Computed values

polar orthorhombic (Pca21) Hf0.5Zr0.5O2 with Ga on 3.12% of the cation sites, Sc on 3.12% of the cation sites and compensating vacancies on 1.56% of the O sites, stress-free, one quasi-random Hf15Zr15GaScO63 cell, single domain, axis 1 the long one and 3 along the polarization as counted from fluorite by DFT-LDA (remark: not checked against measurements) -> C44 78 GPa, C55 82 GPa, C66 120 GPa
ZrO$_2$ (polar orthorhombic, No. 29) doped with V on 6.25% of cation sites and N on 3.12% of anion sites, cell and ions relaxed to zero stress, single Zr$_{30}$V$_2$O$_{62}$N$_2$ SQS cell, single-domain state, 1 along the long axis, 3 along P measured from the fluorite phase by HSE (remark: not checked against measurements) -> C44 82 GPa, C55 64 GPa, C66 105 GPa
vacancy-compensated Mg-doped Pca2₁ HfO$_2$, Mg on 6.25% of cation sites and vacancies on 3.12% of O sites, ε$_{biax}$ = -2%, (001) film, one Hf$_{30}$Mg$_2$O$_{62}$ SQS, monodomain, axes: 1 long, 3 along P (P = 0 in fluorite) by r²SCAN (remark: not checked against measurements) -> C44 78 GPa, C55 87 GPa, C66 121 GPa
charge-compensated Al/Y co-doped polar orthorhombic HfO$_2$ (Pca2_1) with Al on 3.12% and Y on 3.12% of cation sites and vacancies on 1.56% of O sites, cell and ions relaxed to zero stress, single Hf$_{30}$AlYO$_{63}$ SQS cell, single-domain state, 1 along the long axis, 3 along P measured from the fluorite phase by DFT-LDA (remark: not checked against measurements) -> C44 87 GPa, C55 87 GPa, C66 127 GPa
vacancy-compensated Eu-doped Pca2₁ ZrO$_2$, Eu on 12.5% of cation sites and vacancies on 3.12% of O sites, cell and ions relaxed to zero stress, single Zr$_{28}$Eu$_4$O$_{62}$ SQS cell, single-domain state, 1 along the long axis, 3 along P measured from the fluorite phase by r²SCAN (remark: not checked against measurements; a more distorted form of the stress-free polar phase is lower) -> C44 68 GPa, C55 62 GPa, C66 93 GPa
vacancy-compensated Gd-doped Pca2₁ Hf$_{0.75}$Zr$_{0.25}$O$_2$, Gd on 6.25% of cation sites and vacancies on 1.56% of O sites, cell and ions relaxed to zero stress, single Hf$_{23}$Zr$_7$Gd$_2$O$_{63}$ SQS cell, single-domain state, 1 along the long axis, 3 along P measured from the fluorite phase by HSE (remark: not checked against measurements) -> C44 90 GPa, C55 77 GPa, C66 116 GPa
polar orthorhombic Pca2_1 phase of HfO$_2$ with 12.5% of its cations replaced by La plane by plane in adjacent planes normal to its a axis and 3.12% of its O sites vacant for charge compensation, unstressed Hf$_{28}$La$_4$O$_{62}$ supercell, single-domain, long axis labelled 1, positive 3 along the polarization relative to the fluorite parent phase by HSE (remark: not checked against measurements) -> C44 77 GPa, C55 71 GPa, C66 96 GPa
vacancy-compensated Y-doped Pca2₁ HfO$_2$, Y on 12.5% of cation sites and vacancies on 3.12% of O sites, ε$_{biax}$ = -2%, (111) film, one Hf$_{28}$Y$_4$O$_{62}$ SQS, monodomain, axes: 1 long, 3 along P (P = 0 in fluorite) by GGA-PBEsol (remark: not checked against measurements) -> C44 76 GPa, C55 72 GPa, C66 104 GPa
vacancy-compensated Y-doped Pca2₁ Hf$_{0.75}$Zr$_{0.25}$O$_2$, Y on 12.5% of cation sites and vacancies on 3.12% of O sites, cell and ions relaxed to zero stress, single Hf$_{21}$Zr$_7$Y$_4$O$_{62}$ SQS cell, single-domain state, 1 along the long axis, 3 along P measured from the fluorite phase by r²SCAN (remark: not checked against measurements) -> C44 77 GPa, C55 61 GPa, C66 101 GPa